Computed values

Sr3BiO5 [P21/m] by DFT (r2SCAN) => total magnetic moment per atom 0.0 μB per atom
Fe2Ru3RhSn2 [Pn-3m] by DFT (r2SCAN) => formation energy from the elements -0.2 eV/atom
tetragonal ScV2Pd4Sb4(111) [I-42m] by DFT (r2SCAN) => specific surface energy 1.0 J m⁻²
monoclinic Au2RuMoO6 [P2_1/m] by DFT (r2SCAN) => site magnetic moment (max.) 0.98 Bohr magnetons, saturation magnetic polarisation J_s 0.00 T, energy of the lowest non-ferromagnetic order relative to the ferromagnetic state -51 meV per magnetic atom
orthorhombic Sr3ZrSe5 [Pnma] by DFT (r2SCAN) => calculated lowest direct bandgap 1.80 eV
tetragonal Cu2Ni5O8 [I4/m] by r2SCAN+U => stabilization energy of the best altermagnetic state over the best non-altermagnetic state -68.9 meV per magnetic atom
monoclinic CuZnV2O6 [Cc] by r2SCAN+U => crystal density 4.48 g cm⁻³, energy relative to competing phases 24 meV/atom
tetragonal TiCr2In [P4/nmm] by DFT (r2SCAN) => total magnetic moment per atom 0.0 μB per atom
AgCuGa2Se4 [I-4], (101) surface by DFT (r2SCAN) => specific surface energy 0.4 J m⁻²
tetragonal FeCo4SiB2(001) [I4/mcm] by DFT (r2SCAN) => workfunction 4.9 eV
orthorhombic VWFe6 [Amm2] by OFR2 => formation energy from the elements 0.1 eV/atom
tetragonal CdAl2GeAs4 [I-42m] by r2SCAN+rVV10 => formation energy from the elements -0.4 eV/atom
MgBeS2 [Pmn21] by r2SCAN+rVV10 => total magnetic moment per atom 0.0 μB per atom
tetragonal Mn4Fe [I4/m] by DFT (r2SCAN) => elastic shear modulus 68 GPa, Young's modulus 166 GPa
AlSi6 [I41/amd] by DFT (r2SCAN) => total magnetic moment per atom 0.0 μB per atom
Sr8Ru4WTeO24 [P2/m] by DFT (r2SCAN) => total magnetic moment per atom 0.0 μB per atom